[HSE06 hybrid DFT] NaCuTe [P4/nmm]: calculated minimum direct band gap = 1.74 eV
[HSE06 hybrid DFT] orthorhombic SnTiBa₂O₆ [Amm2]: calculated Eg = 3.81 eV
[r2SCAN+rVV10] rhombohedral arsenic triselenide [R-3m]: calculated EP at the smallest direct gap = 0.55 eV
[r2SCAN meta-GGA] hexagonal LaB₂N₃ [P-62m]: r2SCAN electronic dielectric constant = 5.48
[r2SCAN+rVV10] rhombohedral BiCa₄AsI₂ [R-3m]: volumetric mass density = 4.44 g/cm³, energy above the convex hull of competing phases = 32 meV per atom, cohesive energy = 3.66 eV atom⁻¹
[HSE06+D3] orthorhombic ScHBrF [Cmc2₁]: magnetic moment = 0.00 Bohr magnetons per atom
[HSE06 hybrid DFT] orthorhombic ZnHgS₂ [Pmc2₁]: calculated Eg = 1.64 eV
[r2SCAN+rVV10] orthorhombic bismuth selenoiodide [Pnma]: wavenumber of the softest optical phonon = 18 cm⁻¹, wavenumber of the highest vibrational mode at the Brillouin zone center with TO–LO splitting = 181 cm⁻¹
[r2SCAN meta-GGA] Be3ZnPo4 [R3m]: magnetic moment = 0.00 Bohr magnetons per atom
[r2SCAN meta-GGA] hexagonal Cu₂La₂NaBr₂ [P-6m2]: volumetric mass density = 5.23 g/cm³, energy above the convex hull of competing phases = 26 meV per atom, cohesive energy = 3.82 eV atom⁻¹, D(EF) = 0.43 per eV per atom
[r2SCAN+rVV10] K2BH4 [P3m1]: minimum plasma energy over polarizations = 0.24 eV, solar-weighted absorptance of a planar surface = 57 %, plasmonic quality factor −ε1/ε2 at 633 nm = 0.00, reflectance at 633 nm = 41 %, light transmittance τv of a layer of thickness 10 nm under daylight illumination = 77 %, polarised reflectance contrast ΔR at 633 nm = 14 points
[PBEsol, Reuss's bound at 300 K] tetragonal ZnRh₅Mg₂B₂ [P4/mbm]: BR (300 K, PBEsol) = 183.4 GPa
[PBEsol, for the best-conducting or the mean polarisation] rhombohedral SnZn₃Cu₂Pd₂ [R-3m], wavelength: 800, thickness: 10: lowest plasmon energy (best-conducting or mean polarization) = 12.79 eV
[HSE06 hybrid DFT] tetragonal lutetium oxyiodide [P4/nmm]: calculated minimum direct band gap = 4.56 eV
[r2SCAN meta-GGA] orthorhombic niobium digermanide [Fddd]: magnetic moment = 0.00 Bohr magnetons per atom
[r2SCAN meta-GGA] NaHSe [Pmn21]: pressure derivative of the average refractive index (dn/dP) = 29.66 10⁻³ per GPa, maximum stress-optic coefficient = 48.96 per TPa, maximum M2 (longitudinal acoustic mode) = 104.5 10⁻¹⁵ s³/kg
[r2SCAN, of the electrons alone] orthorhombic CaI₃SCN [Pmn2₁]: birefringence magnitude = 1.811, refraction index = 2.554
[r2SCAN meta-GGA] tetragonal AuCsCl₃ perovskite [I4/mmm]: volumetric mass density = 4.74 g/cm³, energy above the convex hull of competing phases = -21 meV per atom, cohesive energy = 2.87 eV atom⁻¹
[r2SCAN meta-GGA] orthorhombic Be₂Li₂SiTe₅ [Imm2]: volumetric mass density = 4.40 g/cm³, energy above the convex hull of competing phases = 53 meV per atom, cohesive energy = 3.20 eV atom⁻¹
[r2SCAN+rVV10] tetragonal Al₂HgTe₄ [P-42m]: atomic volume = 32.1 Å3/atom
[phonons alone in PBEsol, at 300 K] LiSr2Pd2 [Immm]: electron mean free path at 300 K = 17.0 nm
[HSE06 hybrid DFT] triclinic potassium peroxydicarbonate [P-1]: calculated minimum direct band gap = 6.66 eV
[r2SCAN meta-GGA] monoclinic WAlO₄ [C2/m]: total (electronic + ionic) dielectric constant = 21.7
[r2SCAN+rVV10] orthorhombic K₄GeSe₄ [Pnma]: ΔEf = -1.16 eV atom⁻¹